- (101) surface of α-cristobalite SiO2 with 4.9 single Si-OH groups per nm², butanethiol adsorbed, 1.63 nm² supercell, gas pressure 10 Pa: transition-state theory on optB88-vdW//r2SCAN+rVV10 (remark: not checked against measurements) log10 of the equilibrium fractional coverage by the intact molecule, ignoring reactions (250 °C) -6.2